Computed values

According to DFT (PBEsol), orthorhombic CoMo3 in Immm (uniaxial [001] strain of +1%) has an atomic volume of 14.3 Å³/atom. At the AM05 level, tetragonal Ti2Ag in I4/mmm (uniaxial [001] strain of -1.5%) shows an atomic volume of 16.6 Å³/atom.